DFT results

GGA-PBEsol gives RuCo2AgAl4 (R-3m, #166) a DOS near EF (about ±0.4 eV) of 0.506 states/eV per atom, a spin polarization ratio near the Fermi energy of -7.99 % and a largest atomic spin magnetic moment of 0.472 Bohr magnetons.

LDA (VWN) gives Ge on the Si site (Ge_Si) in tetragonal Pt2Si (1 of 8 replaced) a DOS near EF (about ±0.4 eV) of 0.265 states/eV per atom.